Simulation summary

orthorhombic hafnium oxide (space group #29), pair made of Si substituting for Hf and Si substituting for Hf, charge -1, spin 1/2, about C1 symmetry, nucleus: O with 1 Si at 1.67 Å and 2 Hf at 2.05 to 2.24 Å, 1.67 Å from the atom with the most spin by DD-PBE0 on HSE06 geometries (remark: this charge is never the stable one; the electron may be partly the host's own) => isotropic ¹⁷O hyperfine coupling a -44.8 MHz, axial ¹⁷O hyperfine coupling b (A∥ = a + 2b) -7.40 MHz, net spin on the atom (in its Voronoi cell) 0.045 electrons
alpha-Al2O3 (space group R-3c), Ca on Al's site next to interstitial Cu, charge -1, spin 1/2, about C3 symmetry, nucleus: O with 4 Al at 1.85 to 1.99 Å, 3.45 Å from the atom with the most spin, mean of 3 alike by HSE06 hybrid DFT (remark: this charge is never the stable one) => isotropic ¹⁷O hyperfine coupling a -6.06 MHz, axial ¹⁷O hyperfine coupling b (A∥ = a + 2b) -0.44 MHz, quadrupole coupling eQVzz/h of ¹⁷O 2.62 MHz, field-gradient asymmetry η 0.42, net spin on the atom (in its Voronoi cell) 0.004 electrons, net s spin on the atom (in its PAW sphere) 0.001 electrons
bixbyite indium oxide, Se substituting for O, charge +1, spin 1/2, about C1 symmetry, nucleus: O with 4 In at 2.22 to 2.49 Å and 1 Se at 2.36 Å, 2.36 Å from the atom with the most spin by DD-PBE0 on HSE06 geometries (remark: this charge is never the stable one) => isotropic ¹⁷O hyperfine coupling a -112 MHz, axial ¹⁷O hyperfine coupling b (A∥ = a + 2b) -57.3 MHz, quadrupole coupling eQVzz/h of ¹⁷O -4.86 MHz, net spin on the atom (in its Voronoi cell) 0.353 electrons
ordered Hf0.5Zr0.5O2 (space group #7), pair made of W substituting for Hf and Al substituting for Zr, polar orthorhombic phase, Hf and Zr in alternate (001) planes, charge -1, spin 1, about C1 symmetry, nucleus: O with 1 W at 2.10 Å, 2 Zr at 2.15 to 2.27 Å and 1 Hf at 2.25 Å, 2.1 Å from the atom with the most spin by HSE06 hybrid DFT => isotropic ¹⁷O hyperfine coupling a 1.22 MHz, axial ¹⁷O hyperfine coupling b (A∥ = a + 2b) 1.94 MHz, net spin on the atom (in its Voronoi cell) 0.061 electrons, net p spin on the atom (in its PAW sphere) 0.013 electrons
monoclinic gallium oxide, pair made of an O interstitial and Zr substituting for Ga, charge 0, spin 1/2, on the Ga site with 6 O at a mean 2.00 Å, about C1 symmetry, nucleus: O with 3 Ga at 1.81 to 1.97 Å, 4.41 Å from the atom with the most spin by DD-PBE0 on HSE06 geometries (remark: this charge is never the stable one) => isotropic ¹⁷O hyperfine coupling a -13.3 MHz, axial ¹⁷O hyperfine coupling b (A∥ = a + 2b) -4.14 MHz, quadrupole coupling eQVzz/h of ¹⁷O 6.53 MHz, net spin on the atom (in its Voronoi cell) 0.022 electrons
rutile germanium dioxide (space group #136), pair made of interstitial H and As substituting for Ge, charge +1, spin 1/2, about C1 symmetry, nucleus: O with 1 H at 0.99 Å, 2 Ge at 1.95 to 1.98 Å and 1 As at 2.21 Å, 2.21 Å from the atom with the most spin by HSE06 hybrid DFT (remark: this charge is never the stable one) => isotropic ¹⁷O hyperfine coupling a -80.7 MHz, axial ¹⁷O hyperfine coupling b (A∥ = a + 2b) -15.3 MHz, quadrupole coupling eQVzz/h of ¹⁷O 4.39 MHz, field-gradient asymmetry η 0.82, net spin on the atom (in its Voronoi cell) 0.089 electrons, net s spin on the atom (in its PAW sphere) 0.009 electrons
monoclinic zirconia (space group #14), pair made of Ta substituting for Zr and Cl substituting for O, charge 0, spin 1, on the O site with 3 Zr at a mean 2.09 Å, about C1 symmetry, nucleus: O with 2 Zr at 2.05 to 2.08 Å and 1 Ta at 2.14 Å, 2.14 Å from the atom with the most spin by DD-PBE0 on HSE06 geometries => isotropic ¹⁷O hyperfine coupling a 2.43 MHz, axial ¹⁷O hyperfine coupling b (A∥ = a + 2b) 1.34 MHz, quadrupole coupling eQVzz/h of ¹⁷O -2.07 MHz, net spin on the atom (in its Voronoi cell) 0.067 electrons